First-principles data

## B₅O₃N₃ (No. 59)
DFT-HSE06 results
calculated energy band gap: 6.23 eV